Computed values

* (Sc, Ta)-codoped t-Hf₀.₅Zr₀.₅O₂ (P42/nmc) with dopants on 12.5% and 12.5% of cation sites, respectively, fully relaxed Hf₁₂Zr₁₂Sc₄Ta₄O₆₄ supercell, one special quasi-random structure: r2SCAN+rVV10 (remark: this method missed its lab check) relative energy with respect to the ferroelectric Pca2_1 phase 51.3 meV per formula unit
* antipolar orthorhombic Hf₀.₅Zr₀.₅O₂ (Pbca) with 6.25 cat.% Al, 6.25 cat.% Sc and charge-compensating oxygen vacancies (3.12% of O sites), fully relaxed Hf₁₄Zr₁₄Al₂Sc₂O₆₂ supercell, one special quasi-random structure: r2SCAN meta-GGA (remark: not checked against measurements; a more distorted form of the stress-free polar phase is lower) relative energy with respect to the ferroelectric Pca2_1 phase -10.7 meV per formula unit
* monoclinic (P21/c) Hf0.5Zr0.5O2 with Al on 6.25% of the cation sites, compensating vacancies on 1.56% of the O sites and uncompensated vacancies on 3.12% of the O sites, stress-free, one quasi-random Hf15Zr15Al2O61 cell: r2SCAN meta-GGA (remark: not checked against measurements) relative energy with respect to the ferroelectric Pca2_1 phase -23.4 meV per formula unit
* Ga/F co-substituted tetragonal Hf₀.₅Zr₀.₅O₂ of space group P42/nmc, with Ga on 6.25% of cation sites and F on 3.12% of anion sites, fully relaxed Hf₁₅Zr₁₅Ga₂O₆₂F₂ supercell, one special quasi-random structure: DFT-LDA (remark: the same calculation in r2SCAN+rVV10 missed its lab check) relative energy with respect to the ferroelectric Pca2_1 phase 22.1 meV per formula unit
* antipolar orthorhombic (Pbca) ZrO₂ co-doped with 12.5 cat.% Ga and 12.5 cat.% Ta, fully relaxed Zr₂₄Ga₄Ta₄O₆₄ supercell, one special quasi-random structure: DFT (PBEsol) (remark: not checked against measurements) relative energy with respect to the ferroelectric Pca2_1 phase 16.7 meV per formula unit
* P21/c ZrO₂ with 3.12% of the cations replaced by Ba, charge-balanced by O vacancies at 1.56% site concentration, fully relaxed Zr₃₁BaO₆₃ supercell, one special quasi-random structure: r2SCAN meta-GGA (remark: not checked against measurements) relative energy with respect to the ferroelectric Pca2_1 phase -34.9 meV per formula unit
* antipolar orthorhombic (Pbca) ZrO₂ co-doped with 12.5 cat.% Sc and 12.5 cat.% Ta, fully relaxed Zr₂₄Sc₄Ta₄O₆₄ supercell, one special quasi-random structure: DFT (PBEsol) (remark: not checked against measurements) relative energy with respect to the ferroelectric Pca2_1 phase -12.0 meV per formula unit
* Hf₀.₅Zr₀.₅O₂ in the monoclinic P21/c phase with cation-site fractions of 6.25% Gd and 6.25% Ga and a compensating O-site vacancy fraction of 3.12%, fully relaxed Hf₁₄Zr₁₄Gd₂Ga₂O₆₂ supercell, one special quasi-random structure: DFT (PBEsol) (remark: not checked against measurements) relative energy with respect to the ferroelectric Pca2_1 phase -35.9 meV per formula unit
* P21/c ZrO₂ with 12.5% of the cations replaced by Yb, charge-balanced by O vacancies at 3.12% site concentration, fully relaxed Zr₂₈Yb₄O₆₂ supercell, one special quasi-random structure: DFT (PBEsol) (remark: not checked against measurements) relative energy with respect to the ferroelectric Pca2_1 phase -35.5 meV per formula unit
* monoclinic (P21/c) Hf0.5Zr0.5O2 with Ga on 3.12% of the cation sites, Sc on 3.12% of the cation sites and compensating vacancies on 1.56% of the O sites, stress-free, one quasi-random Hf15Zr15GaScO63 cell: DFT-LDA (remark: not checked against measurements) relative energy with respect to the ferroelectric Pca2_1 phase -42.1 meV per formula unit
* monoclinic (P21/c) Hf0.5Zr0.5O2 with La on 12.5% of the cation sites and Ta on 12.5% of the cation sites, stress-free, one quasi-random Hf12Zr12La4Ta4O64 cell: DFT-LDA (remark: not checked against measurements; the polar phase is strongly distorted) relative energy with respect to the ferroelectric Pca2_1 phase -2.1 meV per formula unit
* nonpolar orthorhombic Pbcn polymorph of HfO₂ at cation fractions of 6.25% La and 3.12% Mo, fully relaxed Hf₂₉La₂MoO₆₄ supercell, one special quasi-random structure: r2SCAN meta-GGA (remark: not checked against measurements) relative energy with respect to the ferroelectric Pca2_1 phase 15.2 meV per formula unit
* antipolar orthorhombic Hf₀.₅Zr₀.₅O₂ (Pbca) with 6.25 cat.% Al, 6.25 cat.% Ga and charge-compensating oxygen vacancies (3.12% of O sites), fully relaxed Hf₁₄Zr₁₄Al₂Ga₂O₆₂ supercell, one special quasi-random structure: DFT-LDA (remark: not checked against measurements; the polar phase is strongly distorted) relative energy with respect to the ferroelectric Pca2_1 phase 7.6 meV per formula unit
* P42/nmc HfO₂ containing 6.25 cation% La, 6.25 cation% Sc and compensating vacancies on 3.12% of O sites, fully relaxed Hf₂₈La₂Sc₂O₆₂ supercell, one special quasi-random structure: r2SCAN meta-GGA (remark: the same calculation in r2SCAN+rVV10 missed its lab check; the tetragonal cell is distorted, and is tetragonal only on average) relative energy with respect to the ferroelectric Pca2_1 phase -6.9 meV per formula unit
* antipolar orthorhombic Hf₀.₅Zr₀.₅O₂ (Pbca) with 6.25 cat.% Gd, 3.12 cat.% Si and charge-compensating oxygen vacancies (1.56% of O sites), fully relaxed Zr₁₅Hf₁₄Gd₂SiO₆₃ supercell, one special quasi-random structure: r2SCAN meta-GGA (remark: not checked against measurements) relative energy with respect to the ferroelectric Pca2_1 phase -1.2 meV per formula unit
* monoclinic (P21/c) ZrO2 with N on 6.25% of the anion sites and compensating vacancies on 3.12% of the O sites, stress-free, Zr32O58N4 cell: HSE06 on r2SCAN+rVV10 geometries (remark: not checked against measurements; the polar phase is strongly distorted; a more distorted form of the stress-free polar phase is lower) relative energy with respect to the ferroelectric Pca2_1 phase -86.6 meV per formula unit